CrNi₇ in P4/mmm was studied in MEAM (force field), where its shear modulus (VRH average) equals 85.15 GPa, its Young's modulus (Voigt–Reuss–Hill average) equals 221.7 GPa, its C11 equals 328.5 GPa, its C12 equals 78.05 GPa, its C13 equals 153.0 GPa and its C33 equals 251.6 GPa.
PtSeO₄ in Cmcm was studied in CHGNet 0.3.0 (machine-learned potential) (remark: doubtful: the cell is unstable against strain in DFT), where its shear modulus (VRH average) equals 34.33 GPa, its Young's modulus (Voigt–Reuss–Hill average) equals 91.72 GPa, its νH equals 0.336, its longitudinal sound speed in the polycrystalline material equals 4.323 km s⁻¹, its polycrystalline transverse sound velocity equals 2.150 km s⁻¹ and its Debye temperature from elastic wave velocities equals 308.7 K.
Within PET-MAD-S 1.6 (machine-learned potential), U₂Nb in P6/mmm is found to have a shear modulus (VRH average) of 28.11 GPa, a Young's modulus (Voigt–Reuss–Hill average) of 78.76 GPa, a C11 of 189.3 GPa, a C12 of 152.6 GPa, a C13 of 81.77 GPa and a C33 of 191.8 GPa.
Within r²SCAN, Sc₄WMn₅ in P4/mmm (remark: doubtful: the cells may be in different spin or electronic states, so their differences needn't come from the stated change) is found to have a shear modulus (VRH average) of 41.78 GPa, a Young's modulus (Voigt–Reuss–Hill average) of 103.8 GPa, a C11 of 117.6 GPa, a C12 of 21.70 GPa, a C13 of 57.19 GPa and a C33 of 101.4 GPa.
Within PBEsol, Si in P43212 is found to have a shear modulus (VRH average) of 60.18 GPa, a Young's modulus (Voigt–Reuss–Hill average) of 143.1 GPa, a C11 of 195.1 GPa, a C12 of 28.66 GPa and a C13 of 36.85 GPa. As measured, Si (Fd-3m) has a shear modulus of 68.1 GPa (isotropic-solid value) and a Young's modulus of 160 GPa (300 K, nominal value).
Na₂ScSbS₄ in P2/m was studied in PBEsol, where its shear modulus (VRH average) equals 31.91 GPa, its Young's modulus (Voigt–Reuss–Hill average) equals 79.19 GPa, its νH equals 0.241, its longitudinal sound speed in the polycrystalline material equals 5.273 km s⁻¹ and its polycrystalline transverse sound velocity equals 3.081 km s⁻¹.
Within PET-OMat-S (machine-learned potential), Ag₂In₃Bi in Fmm2 is found to have a shear modulus (VRH average) of 10.25 GPa, a Young's modulus (Voigt–Reuss–Hill average) of 28.48 GPa, a νH of 0.390, a longitudinal sound speed in the polycrystalline material of 2.573 km s⁻¹, a polycrystalline transverse sound velocity of 1.094 km s⁻¹ and a Debye temperature from elastic wave velocities of 126.1 K.
MgTiPt6 in P4/mmm was studied in PET-OMat-S (machine-learned potential), where its shear modulus (VRH average) equals 92.59 GPa, its Young's modulus (Voigt–Reuss–Hill average) equals 241.6 GPa, its C11 equals 293.3 GPa, its C12 equals 162.4 GPa, its C13 equals 162.9 GPa and its C33 equals 294.2 GPa.
Fr2KGaCl6 in Fm-3m was studied in PBEsol, where its shear modulus (VRH average) equals 9.64 GPa, its Young's modulus (Voigt–Reuss–Hill average) equals 24.98 GPa, its C11 equals 41.96 GPa, its C12 equals 9.56 GPa and its C44 equals 6.71 GPa.
NOBr in Pnma was studied in SevenNet-0+D3(BJ) (machine-learned potential) (remark: doubtful: it relaxed to a cell whose proportions differ from the given one's by over 8%), where its shear modulus (VRH average) equals 4.35 GPa, its Young's modulus (Voigt–Reuss–Hill average) equals 12.01 GPa and its νH equals 0.380.
Within PBEsol, MnB2GeO6 in R-3 (spins ferromagnetic) is found to have a shear modulus (VRH average) of 78.28 GPa, a Young's modulus (Voigt–Reuss–Hill average) of 202.5 GPa, a C11 of 363.7 GPa, a C12 of 125.9 GPa, a C13 of 92.18 GPa and a C33 of 198.9 GPa.
Within vdW-DF2, Ag₂MgCl₂Br₂ in Cmmm is found to have a shear modulus (VRH average) of 8.28 GPa, a Young's modulus (Voigt–Reuss–Hill average) of 22.53 GPa, a νH of 0.360, a longitudinal sound speed in the polycrystalline material of 3.047 km s⁻¹ and a polycrystalline transverse sound velocity of 1.423 km s⁻¹.